First-principles data

According to DFT-PBEsol, RbKSeS in P3m1 has a directionally averaged long-wavelength refractive index of 1.874.
According to DFT-PBEsol, B2 Ga1 In1 N4 in I-42m has a directionally averaged long-wavelength refractive index of 2.515.
At the DFT-PBEsol level, As1 Ni1 Sc1 in F-43m shows a directionally averaged long-wavelength refractive index of 4.176 and a birefringence Δn (ne − no) of 0.000.
At the DFT-PBEsol level, I3 Li7 O2 in I4/mmm shows a directionally averaged long-wavelength refractive index of 2.079 and a birefringence Δn (ne − no) of -0.006.
According to DFT-PBEsol, LiInO2 in P3m1 has a directionally averaged long-wavelength refractive index of 1.965 and a birefringence Δn (ne − no) of -0.254.
At the DFT-PBEsol level, CsKS in R-3m shows a directionally averaged long-wavelength refractive index of 1.857 and a birefringence Δn (ne − no) of -0.025.
According to DFT-PBEsol, Hf1 O8 Si1 Sn2 in Cmm2 has a directionally averaged long-wavelength refractive index of 2.104.
According to DFT-PBEsol, Nb1 O8 Sc1 Si2 in I-4 has a directionally averaged long-wavelength refractive index of 2.268 and a birefringence Δn (ne − no) of -0.050.